Computed values

We ran hybrid DFT (HSE06) on beta-SnSe and found that its theoretical band gap is 0.54 eV. Measurements on SnSe (Pnma) find a band gap of 0.9 eV (approximate).
We ran r2SCAN+rVV10 on In₃AsTe₂Br₂ in P3m1, #156 and found that its magnetic moment is 0.00 μB per atom.